crystal & system & functional & remark & Lu segregation energy relative to the film centre, negative when favourable [eV per Lu] \\
\hline
vacuum-separated ZrO2 (-111) slab containing 6 cation layers and constructed from the monoclinic structure (space group P21/c) & bare, doped with 2 Lu for Zr and 1 O vacancy per 44 Å² cell, dopants in the second cation layer & one-shot HSE06 on r2SCAN+rVV10 orbitals and geometries & the same calculation in r2SCAN+rVV10 missed its lab check; includes a move of the O vacancy to the surface & -0.490 \\